Formula; Symmetry; System; Functional; Remark; Surface energy [J/m²]
manganese cobalt silicide (MnCoSi3); Pbcn, No. 60; (201) facet, without spin polarization; r²SCAN; -; 2.31
Mo2SiAs; P-6m2, No. 187; (0001) facet; PBEsol; -; 2.43
calcium manganese oxide (CaMn3O4); Pm-3m, No. 221; (100) facet; r2SCAN+U; -; 0.75
calcium zinc oxide (CaZn3O4); Pmn21, No. 31; (210) facet; r²SCAN; -; 0.99
barium tungsten oxide (Ba2WO5); Cmc21, No. 36; (110) facet; r²SCAN; may be polar; 1.51
vanadium beryllium silicide (V2BeSi3); C2221, No. 20; (011) facet; r²SCAN; -; 2.39
NF3; P-1, No. 2; (10-1) facet; r2SCAN+rVV10; -; 0.09
gallium aluminum nitride (Ga3AlN4); Pm, No. 6; (001) facet; r²SCAN; -; 1.89
HfZrAl6; I4mm; (001) surface; PBEsol; -; 1.73
NaGeN; P63mc, No. 186; (20-21) facet; r²SCAN; may be polar; 0.97
Hg2CdS3; C2; (10-1) surface; r²SCAN; -; 0.30
rhenium hydride (Re3H); Immm, No. 71; (013) facet; r2SCAN+rVV10; -; 1.75